Task: estimate the DFT-r2SCAN result for the substitutional W-Cl pair (both on Cu sites) in Cu (copper) [Fm-3m] (108-atom host supercell) (remark: not checked against measurements; only an order of magnitude, with no vibrational entropy).
Answer: log10 of the equilibrium pairing constant (the pairs' concentration over the product of the lone atoms', all per host atom, in dilute solution at 100 °C) 2.8 and log10 of the equilibrium pairing constant (the pairs' concentration over the product of the lone atoms', all per host atom, in dilute solution at 400 °C) 2.2